Calculated properties

According to PET-OMat-S (machine-learned potential), Rh4Ni3Ge (I4/mmm) has a bulk modulus of 209 GPa.

At the GGA-PBEsol level, Y2IrGa3 (P6_3/mmc) shows a bulk modulus of 115 GPa.

At the GGA-PBEsol level, InGa5P6 (Pmm2) shows a bulk modulus of 81 GPa.

At the MACE-MPA-0 (machine-learned potential) level, RuIrCuAl (P4mm) shows a bulk modulus of 207 GPa.